| Formula | Symmetry | Functional | Result |
|---|---|---|---|
| hexagonal ordered Hg₀.₅Zn₀.₅O | P6₃/mmc, No. 194 | r2SCAN+rVV10 | density 9.34 g/cm³; energy above competing phases 49 meV/atom; cohesive energy 3.04 eV/atom |
| monoclinic Ca₃Mg₄Si₄ | Pm, No. 6 | r2SCAN meta-GGA | density 2.05 g/cm³; energy above competing phases 169 meV/atom; cohesive energy 3.16 eV/atom; states at Fermi level 0.47 per eV per atom |
| rhombohedral LiAc₂TaO₆ | R-3, No. 148 | r2SCAN meta-GGA | density 9.22 g/cm³; energy above competing phases -23 meV/atom; cohesive energy 6.75 eV/atom |
| Li2CeN2 | P-3m1 | r2SCAN+rVV10 | density 5.06 g/cm³; energy above competing phases -143 meV/atom; cohesive energy 4.59 eV/atom |